Simulation summary

Ba2MgAsP (space group Cmc2_1, no. 36) by r2SCAN => formation energy -1.24 eV/atom
Y3Ge6N11 (space group P4bm, no. 100) by HSE06 => formation energy -0.57 eV/atom
In24PaV7O56 (space group Fmm2, no. 42) by r2SCAN => volume 12.2 Å³/atom
K2Nb3Br9 (space group C2/m, no. 12) by HSE06 => calculated band gap 1.43 eV
KCuO (space group I4/mmm), neutral O vacancy, O-rich by r2SCAN => formation energy 4.33 eV
CuZn3O(PO4)2 (space group C2/m, no. 12) by r2SCAN => magnetic moment 0.00 μB/atom
SrZnAsF (space group P4/nmm, no. 129) by the study of doping limits (r²SCAN, against HSE06's band edges) => n-type doping limit below the conduction-band bottom 0.26 eV, p-type doping limit above the valence-band top -0.77 eV, lower doping limit -0.77 eV
Hf3GeO8 (space group I-42m, no. 121) by r²SCAN, Reuss's bound at 300 K => Reuss bulk modulus at 300 K by r2SCAN 217.1 GPa
Ba8Sr8HfTi15O48 (space group Imm2, no. 44) by r²SCANh => calculated band gap 3.14 eV
rocksalt manganese monosulfide, neutral missing manganese atom, manganese chemical potential at its upper limit by r²SCAN+U+rVV10 => formation energy 3.17 eV
TiAl5 (space group Cmmm, no. 65) by r2SCAN => volume 15.8 Å³/atom
AgMg2AlSe4 (space group I-42m, no. 121) by HSE06 => calculated least direct gap 2.95 eV, calculated band gap with spin-orbit coupling 2.88 eV
Rb2MoO4 (dirubidium molybdate) (space group C2/m, no. 12) by HSE06 => calculated band gap 6.00 eV
YPd4P2 (space group P42/mnm) by r2SCAN => volume 16.0 Å³/atom
ZnAlAsS (space group R3m, no. 160) by r2SCAN (remark: no self-trapped carrier was found) => hole self-trapping energy 0.00 eV
3R-niobium(IV) sulfide (space group R3m, no. 160) by r²SCAN+rVV10 => shear modulus 31 GPa, Young's modulus 78 GPa
BaLa2Sc2O7 (space group I4/mmm, no. 139) by r2SCAN => magnetic moment 0.00 μB/atom
Cs2Te (dicesium telluride) (space group Fm-3m, no. 225) by r²SCAN+rVV10 => volume 58.0 Å³/atom
Ca23PbGe4O32 (space group Cmmm, no. 65) by r²SCAN, harmonic => lowest optical phonon at Γ (negative if imaginary) by r2SCAN 55 cm⁻¹, highest phonon at Γ without the LO shift by r2SCAN 545 cm⁻¹, lowest phonon among the waves that double the cell (negative if imaginary) by r2SCAN 50 cm⁻¹, most imaginary phonon (negative, or 0 if there is none) by r2SCAN 0 cm⁻¹, top of the phonon spectrum by r2SCAN 592 cm⁻¹, mean phonon frequency by r2SCAN 313 cm⁻¹
K2Ti8O17 (space group C2/m, no. 12) by r²SCAN+U => magnetic moment 0.00 μB/atom
TcFe4(101) surface (space group Fmmm, no. 69) by r2SCAN => work function 3.93 eV
KNbS2 (space group P63/mmc) by r²SCANh => calculated least direct gap 1.75 eV, calculated band gap with spin-orbit coupling 1.40 eV, density 4.07 g/cm³, energy above competing phases -5 meV/atom
CoAs2 (cobalt diarsenide) (space group P2_1/c, no. 14) by r2SCAN => elongation of the equilibrium shape 1.06, flatness of the equilibrium shape 1.19, share of the equilibrium shape on its main form of face 24 %, mean surface energy of the equilibrium shape 1.31 J/m², formation energy of a 5 nm particle -0.112 eV per atom, sphericity of the equilibrium shape 0.91
Ba3Ga3SbSi2O14 (space group P321, no. 150) by r2SCAN => magnetic moment 0.00 μB/atom
Y2Zn3(112) surface (space group Immm, no. 71) by r2SCAN => surface energy 1.12 J/m2
TmTaGe (space group P4/nmm, no. 129) by r2SCAN => volume 20.4 Å³/atom
Li3CuO3 (space group P4_2/mnm, no. 136) by HSE06 => calculated least direct gap 3.08 eV
Zn3BeSe4 (space group I-42m) by r²SCAN+rVV10 => binding energy of a hydrogen-like donor 28.9 meV, orbital radius of a hydrogen-like donor 27.8 Å, static permittivity that screens a point charge 8.9
Ni5O8 (space group R-3m, no. 166) by r2SCAN => shear modulus 73 GPa, Young's modulus 186 GPa
rocksalt titanium(IV) carbide, element: C, hole: whole by r²SCAN, with a whole hole => first inflection of the C K edge with a whole hole 281.6 eV, first peak of the C K edge with a whole hole 284.9 eV, cross-section at the first peak of the C K edge with a whole hole 2.614 Mb, tallest peak of the C K edge with a whole hole 284.9 eV
Pd9Tl2Sb (space group I4mm, no. 107) by r2SCAN => density 12.50 g/cm³, energy above competing phases 19 meV/atom, cohesive energy 3.91 eV/atom, states at Fermi level 0.49 per eV per atom
ScIn(PO4)2 (space group C2/m, no. 12) by HSE06 => formation energy -2.57 eV/atom